Q: What does ωB97X-D3(BJ) give for the product complex (PC) for the ligand exchange WF₆(g) + In(CH₃)₃(g) → W(CH₃)F₅(g) + In(CH₃)₂F(g) (singlet state)?
A: The tungsten–fluorine distance for the bond that the reaction cleaves is 2.06 Å, the Mayer bond order of the W–F bond broken in the reaction is 0.54, the indium–carbon distance for the bond that the reaction cleaves is 4.63 Å, the Mayer bond order of the In–C bond broken in the reaction is 0.00, the W–C distance (bond formed in the reaction) is 2.13 Å and the W–C Mayer BO (bond made in the reaction) is 1.07.

Q: What does ωB97X-D3(BJ) give for the product complex (PC) for the ligand exchange WH(O)F₃(g) + SiH₄(g) → WH₂(O)F₂(g) + SiH₃F(g) (singlet state)?
A: The tungsten–fluorine distance for the bond that the reaction cleaves is 2.51 Å, the Mayer bond order of the W–F bond broken in the reaction is 0.12, the silicon–hydrogen distance for the bond that the reaction cleaves is 3.35 Å, the Mayer bond order of the Si–H bond broken in the reaction is 0.00, the W–H distance (bond formed in the reaction) is 1.70 Å and the W–H Mayer BO (bond made in the reaction) is 0.95.

Q: What does ωB97X-D3(BJ) give for an intermediate of the gas-phase ligand exchange W(CH3)F5 + Al(CH3)3 → W(CH3)2F4 + Al(CH3)2F (singlet, with both the old and the new bonds)?
A: The tungsten–fluorine distance for the bond that the reaction cleaves is 2.23 Å, the Mayer bond order of the W–F bond broken in the reaction is 0.30, the aluminum–carbon distance for the bond that the reaction cleaves is 2.34 Å, the Mayer bond order of the Al–C bond broken in the reaction is 0.30, the W–C distance (bond formed in the reaction) is 2.23 Å and the W–C Mayer BO (bond made in the reaction) is 0.87.

Q: What does ωB97X-D3(BJ) give for the product complex (PC) for the ligand exchange WF₆(g) + Ga(CH₃)₃(g) → W(CH₃)F₅(g) + Ga(CH₃)₂F(g) (singlet state)?
A: The tungsten–fluorine distance for the bond that the reaction cleaves is 2.08 Å, the Mayer bond order of the W–F bond broken in the reaction is 0.51, the gallium–carbon distance for the bond that the reaction cleaves is 4.41 Å, the Mayer bond order of the Ga–C bond broken in the reaction is 0.00, the W–C distance (bond formed in the reaction) is 2.12 Å and the W–C Mayer BO (bond made in the reaction) is 1.08.